| Crystal | Method | Result |
|---|---|---|
| protolytic cleavage of a ligand from MoF6 by CH3C(O)OH yielding Mo(CH3C(O)O)F5 and HF in the gas phase | ωB97X-D3(BJ) | Mo–F bond distance (reacting bond, first reactant) 1.82 Å; BO_Mayer(Mo–F) of the reacting bond in reactant 1 0.97; q_Hirshfeld(Mo) in the first reactant 1.15 e; second reactant's reacting H–O bond length 0.97 Å; Mayer bond order (MBO) of the reactive H–O bond in the second reactant 0.95 |
| reaction of MoF5 with SiHCl3 to form Mo(SiCl3)F4 and HF in the gas phase | ωB97X-D3(BJ) | Mo–F bond distance (reacting bond, first reactant) 1.81 Å; BO_Mayer(Mo–F) of the reacting bond in reactant 1 0.96; q_Hirshfeld(Mo) in the first reactant 1.08 e; second reactant's reacting H–Si bond length 1.47 Å; Mayer bond order (MBO) of the reactive H–Si bond in the second reactant 0.94 |